Simulation summary

Formula; Symmetry; Method; Calculated E_gap [eV]
Pb2TiNbO6; Pmm2, no. 25; rev-vdW-DF2; 0.00